Simulation summary

Zr<sub>6</sub>BiSb [Pm-3, no. 200], neutral Sb vacancy, 32-atom supercell; r2SCAN+SOC; density of states within about 0.4 eV of the Fermi energy 1.233 states/eV per atom
Ni13Al3 [Amm2], Si substituting for Al (next to 2 Al and 10 Ni), 1 in 6; r²SCAN; density of states within about 0.4 eV of the Fermi energy 1.016 states/eV per atom; spin polarization around the Fermi energy -52.99 %; total magnetization of the cell 11.44 μB; largest atomic spin magnetic moment 0.530 μB
Hf<sub>4</sub>Co<sub>7</sub>Ge<sub>6</sub> [Im-3m, no. 229], substitutional Fe on the Ge site, 1 of 12 replaced; r2SCAN+rVV10; density of states within about 0.4 eV of the Fermi energy 0.531 states/eV per atom; spin polarization around the Fermi energy 8.35 %; total magnetization of the cell 15.34 μB; largest atomic spin magnetic moment 3.090 μB
YbRhIn5 [P4/mmm], Ca substituting for Yb, 1 in 4; optPBE-vdW (remark: doubtful); density of states within about 0.4 eV of the Fermi energy 0.414 states/eV per atom
Cr<sub>23</sub>C<sub>6</sub> [Fm-3m, no. 225], substitutional Rh on the Cr site (3-fold site), 1 of 23 replaced; GGA-PBEsol; density of states within about 0.4 eV of the Fermi energy 0.881 states/eV per atom
Mg<sub>4</sub>RhNi [I422, no. 97], neutral O interstitial, 24-atom supercell; HSEsol; density of states within about 0.4 eV of the Fermi energy 0.283 states/eV per atom
Cr<sub>12</sub>FeRu<sub>2</sub> [I4/m, no. 87]; GGA-PBEsol; density of states within about 0.4 eV of the Fermi energy 1.106 states/eV per atom; spin polarization around the Fermi energy 3.18 %; largest atomic spin magnetic moment 1.284 μB; ΔH<sub>mix</sub> relative to Cr<sub>4</sub>Ru (I4/m) and Cr<sub>4</sub>Fe (I4/m) 0.645 meV/atom
RuRh<sub>2</sub>Al<sub>3</sub> [P4/mmm, no. 123], neutral B interstitial, 24-atom supercell; r2SCAN+SOC; density of states within about 0.4 eV of the Fermi energy 0.235 states/eV per atom
Pd<sub>6</sub>Cu<sub>2</sub>Ge [P-62m, no. 189]; GGA-PBEsol; density of states within about 0.4 eV of the Fermi energy 0.643 states/eV per atom
Y<sub>3</sub>GaO [Pm-3m, no. 221]; r²SCAN; density of states within about 0.4 eV of the Fermi energy 0.581 states/eV per atom
Cs<sub>4</sub>TlBi<sub>3</sub> [Pmm2, no. 25], neutral Bi vacancy (site 2 of 3), 32-atom supercell; r2SCAN+rVV10; density of states within about 0.4 eV of the Fermi energy 0.448 states/eV per atom
Rh<sub>2</sub>CoAl<sub>4</sub> [P4/mmm, no. 123], neutral Al vacancy, 28-atom supercell; GGA-PBEsol; density of states within about 0.4 eV of the Fermi energy 0.407 states/eV per atom
Sr<sub>2</sub>RuGa<sub>6</sub> [P-3, no. 147], substitutional Hg on the Ga site, 1 of 18 replaced; AM05; density of states within about 0.4 eV of the Fermi energy 0.460 states/eV per atom
YAuSi [P31m, no. 157], neutral Si vacancy (next to 6 Au and 3 Y), 27-atom supercell; TM; density of states within about 0.4 eV of the Fermi energy 0.308 states/eV per atom
VCr<sub>3</sub>Fe<sub>10</sub> [Amm2, no. 38]; r²SCAN (remark: doubtful); density of states within about 0.4 eV of the Fermi energy 0.661 states/eV per atom; spin polarization around the Fermi energy -11.64 %; largest atomic spin magnetic moment 2.788 μB
Nb<sub>3</sub>Se<sub>2</sub> [I4/mmm, no. 139]; r2SCAN+D3(BJ); density of states within about 0.4 eV of the Fermi energy 0.500 states/eV per atom